Simulation summary

DFT (r2SCAN) predicts that Sr2BiSbO6 in R-3 (on the lattice of Ca2BiSbO6) has an electron effective mass of 0.47 m_e. mBJ gives Al$_3$AsGa$_2$Sb$_4$ in Cm, #8 (under uniaxial strain of -1% in the [010] direction) (remark: doubtful) an electron effective mass of 0.19 m_e.